Computed values

According to r2SCAN+rVV10, the band of the antisymmetric C-H stretch of CH3 bonded to N (the 3rd highest in wavenumber of 3 such; one mode per cell) at the reacting site after the step Ta(NMe2)5 → Ta(NMe2)4* + NMe2* on clean Ru(0001) surface (lateral cell size 1.0 nm²) (remark: the product may have lower forms) has a mean length of the stretching bonds of 1.105 Å and a Cartesian force constant between the bond's two atoms (along the bond) of 26.3 eV/Å².